Q: What does r2SCAN+rVV10 give for Pca2₁ HfO2 with 6.25% La on cation sites, compensated by vacancies on 1.56% of O sites ((111) thin film, +3% epitaxial strain, one Hf30La2O63 SQS supercell, lowest unconstrained path found for ferroelectric switching of 32 f.u.)?
A: The volume per cation site (at the transition state) is 34.95 Å³ and the theoretical band gap (at the transition state) is 3.63 eV.